Calculated properties

The (110) surface plane of metallic silver (slab thickness = 13.2 Å) was studied in PBE, where its E$_{vac}$ − E$_F$ equals 4.15 eV. In the lab, it shows a work function of 4.52 eV (single crystal, (110) face, photoelectric). Within r2SCAN, a (001)-cut slab of elemental tin (thickness: approx. 9 Å) (remark: doubtful) is found to have an E$_{vac}$ − E$_F$ of 4.06 eV. Within LDA, neutral titanium on the magnesium site in a sheet of magnesium titanium trioxide (30-site supercell) (remark: doubtful) is found to have an E$_{vac}$ − E$_F$ of 2.80 eV. The (100) surface plane of FeB-type zirconium monosilicide (slab thickness = 10.4 Å) was studied in optB88-vdW, where its E$_{vac}$ − E$_F$ equals 3.06 eV.